- α-quartz silicon dioxide (P3₂21), Li–C complex (Liᵢ–C_O): HSE06 (remark: the host may rearrange around C_O–Li_i(+3); C_O–Li_i(+3) may not be converged) pairing energy (energy cost of separating the pair) for p-type limit, E_F = E_v -1.68 eV
- RbDyO₂ (R-3m), Dy antisite on the Rb site (DyRb): r2SCAN with HSE06 band edges (remark: further charges may be stable) E_ZPL (hole capture, initial charge +1) 4.33 eV, reorganisation energy λ for hole capture by a centre of charge +1 1.26 eV, mean phonon energy E_ph for capture of a hole by the +1 charge state 40 meV, Huang–Rhys factor S (lower bound, hole capture, q = +1) 31.9, classical activation energy for non-radiative capture of a hole by the defect with charge +1 1.86 eV, PL peak position for radiative hole capture by the +1 charge state 3.07 eV